First-principles data

monoclinic zirconium dioxide (P2_1/c), strontium-niobium pair (Sr_Zr–Nb_Zr), in its lowest form at each charge; HSE06 (remark: it may have changed its form; not checked against measurements); ΔE_form (-2% biaxial strain, (001) plane, q = -1, E_F at VBM): 334 meV